## Ru(acac)3 adsorbed on H-precovered Ru(0001) (7.5 H/nm²), 1.59 nm² cell, acac: acetylacetonate
rev-vdW-DF2 results
shortest C-Ru distance (adsorbate C, surface Ru): 2.21 angstrom
shortest O-Ru distance (adsorbate O, surface Ru): 2.00 angstrom
max. C-C bond length (adsorbate): 1.52 angstrom
longest Ru–O bond in the adsorbed species: 2.11 angstrom
longest C–O bond in the adsorbed species: 1.41 angstrom